At the AM05 level, ordered Zr₁.₅Ti₁.₅Ir [R32] (remark: doubtful: it includes the strain energy of another functional's geometry) shows a formation enthalpy of -0.5 eV atom⁻¹.
According to PET-OMat-S (machine-learned potential), ordered Sc₀.₆₂₅Al₀.₃₇₅N [P4mm] has a formation enthalpy of -1.6 eV atom⁻¹.
According to r²SCAN, Eu₂IrPt₃ [R3̄m] has a formation enthalpy of -1.0 eV atom⁻¹.
At the GGA-PBEsol level, wolframite-type gallium orthoniobate shows a formation enthalpy of -2.4 eV atom⁻¹.
At the GGA-PBEsol level, NbAu2 [I4/mmm] shows a formation enthalpy of -0.2 eV atom⁻¹.
At the rVV10 level, Se₂F [P1] shows a formation enthalpy of -0.7 eV atom⁻¹.
According to HSE06+D3(BJ), TaSn₂S₃Se₃ [P3m1] has a formation enthalpy of -0.7 eV atom⁻¹.
At the HSE level, Pb₅SnSe₄S₂ [P2/m] shows a formation enthalpy of -0.5 eV atom⁻¹.
According to HSE, ordered Hg₀.₅Zn₀.₅Se [Pmn2₁] has a formation enthalpy of -0.6 eV atom⁻¹.
At the MACE-MPA-0 (machine-learned potential) level, BiSb₆As [R3m] shows a formation enthalpy of 0.0 eV atom⁻¹.
According to optB88-vdW, Ti₂Co₃Pt₃ [R3̄m] has a formation enthalpy of -0.6 eV atom⁻¹.
Experimentally, Zn3P2 (P42/nmc) has a formation enthalpy of -159 kJ/mol (298 K, relative to white phosphorus). According to MACE-MPA-0 (machine-learned potential), alpha-Zn3P2 [P42/nmc] has a formation enthalpy of -0.2 eV atom⁻¹.